DFT results

monoclinic Pt$_8$Cu$_2$Sn (No. 12); r2SCAN meta-GGA; 5d orbital population per Pt atom (occupied states): 9.0; occupied Pt 5d band centre relative to E$_F$: -3.34 eV; 3d orbital population per Cu atom (occupied states): 9.7; occupied Cu 3d band centre relative to E$_F$: -2.33 eV; 5s orbital population per Sn atom (occupied states): 1.3; occupied Sn 5s band centre relative to E$_F$: -8.97 eV